| compound | space group | method | lattice parameter along the a axis [Å] | length of lattice vector c [Å] | volumetric mass density [g/cm3] | average distance from each atom to its closest neighbor [Å] | minimum distance from Te to its nearest neighbors [Å] | maximum first-shell bond length around tellurium [Å] |
|---|---|---|---|---|---|---|---|---|
| W3Se2Te4 | P-6m2 | r2SCAN+rVV10 | 3.451 | 21.54 | 9.116 | 2.660 | 2.708 | 2.708 |